In the lab, CaBe2Ge2 (CaBe2Ge2 type, P4/nmm) shows a density of 4.21 g/cm³ (X-ray diffraction).
Task: estimate the r2SCAN+rVV10 result for CaBe2Ge2 (I4/mmm).
Answer: ρ 4.26 g cm⁻³, ΔE vs. competing phases 34 meV per atom, cohesive energy 3.93 eV atom⁻¹ and D(E_F) 0.20 per eV per atom